formula	symmetry	system	theory	average Bader charge of 4 As atoms 2.5 Å from the defect center [e]	average Bader charge of 12 Ga atoms 4.0 Å from the defect center [e]
zinc-blende GaAs	F-43m	Ti on Ga's site, charge +1	DFT (r2SCAN)	-0.86	0.67